Computed values

trigonal Cs<sub>2</sub>Al<sub>2</sub>Sb<sub>2</sub>O<sub>7</sub> [No. 164]; AFQMC on cohesion (against r²SCAN); correction by AFQMC to the cohesive energy: 0.02 eV per atom
orthorhombic NaCuS<sub>2</sub> [No. 66]; AFQMC on cohesion (against r²SCAN); correction by AFQMC to the cohesive energy: -0.02 eV per atom